DFT results

| compound | symmetry | case | method | vacuum work function [eV] |
|---|---|---|---|---|
| tetragonal barium gold indium silicide (BaAuIn₂Si) | I4mm, tetragonal | (100) surface plane, film 6.9 angstroms in thickness | PBEsol | 3.67 |
| triclinic intermetallic Pd₁₃Sn₂ | P-1, triclinic | (100) surface plane, film 9.0 angstroms in thickness | mBEEF | 4.76 |
| monoclinic intermetallic VMo₂ | P2₁/m, monoclinic | (001) surface plane, film 14.9 angstroms in thickness | HISS | 4.08 |
| monoclinic intermetallic Fe₃Ir₈ | C2/m, monoclinic | (100) surface plane, film 8.1 angstroms in thickness | PBEsol+SOC | 5.14 |